DFT results

- Cu4Zn2Si2SeS7 [#6]: TM (remark: doubtful) hole effective mass m_h* harmonically averaged over directions 0.767 m₀
- Ga3AlP3Sb [#38]: AK13 hole effective mass m_h* harmonically averaged over directions 0.235 m₀
- SrCu2Se2 [#164]: LDA hole effective mass m_h* harmonically averaged over directions 0.190 m₀
- ScCd2BiO6 [#146]: LDA hole effective mass m_h* harmonically averaged over directions 2.599 m₀
- ordered AlP0.8Sb0.2 [#44]: LMBJ hole effective mass m_h* harmonically averaged over directions 0.381 m₀
- Be2Zn3CdSe3STe2 [#1]: r2SCAN (remark: doubtful) hole effective mass m_h* harmonically averaged over directions 0.328 m₀
- SrMg5N2Sb2 [#139]: HSE06 hole effective mass m_h* harmonically averaged over directions 0.163 m₀
- Mg2Cd3ZnTe6 [#21]: PBEsol hole effective mass m_h* harmonically averaged over directions 0.248 m₀, Hill shear modulus 14.25 GPa, Young's modulus (Voigt–Reuss–Hill average) 38.28 GPa, ν_H 0.343, polycrystalline longitudinal elastic wave velocity v_l 3.409 km/s
- Ca2C3 [#58]: PBEsol hole effective mass m_h* harmonically averaged over directions 1.382 m₀, Hill shear modulus 12.72 GPa, Young's modulus (Voigt–Reuss–Hill average) 35.85 GPa, ν_H 0.409, polycrystalline longitudinal elastic wave velocity v_l 5.960 km/s
- LiZrPdGa [#216]: TPSS hole effective mass m_h* harmonically averaged over directions 0.700 m₀
- GeSn2S6 [R-3]: rVV10 hole effective mass m_h* harmonically averaged over directions 0.758 m₀, Hill shear modulus 21.35 GPa, Young's modulus (Voigt–Reuss–Hill average) 53.95 GPa, C11 122.9 GPa, C12 36.22 GPa
- Hf2ZrSnSe8 [#156]: HLE16 hole effective mass m_h* harmonically averaged over directions 0.880 m₀
- AgAu3C4N4S4 [Pm]: PBEsol (remark: doubtful) hole effective mass m_h* harmonically averaged over directions 0.713 m₀
- Hf2ZrRu3Fe3Si3 [Imm2]: r2SCAN hole effective mass m_h* harmonically averaged over directions 0.261 m₀, largest normal-mode wavenumber at the simulation cell's Brillouin-zone center 340.4 cm⁻¹, ΔE_mix vs. F-43m ZrRuFeSi and F-43m HfRuFeSi -0.071 meV per atom
- Cu2B2STe2Se [C2]: r2SCAN hole effective mass m_h* harmonically averaged over directions 0.306 m₀, largest normal-mode wavenumber at the simulation cell's Brillouin-zone center 591.2 cm⁻¹, ΔE_mix vs. C2 Cu2B2SSe3 and C2 Cu2B2STe3 20.09 meV per atom
- NaSrZnBi [#216]: PBEsol (remark: doubtful: the gap is so narrow that the bands may be inverted) hole effective mass m_h* harmonically averaged over directions 0.211 m₀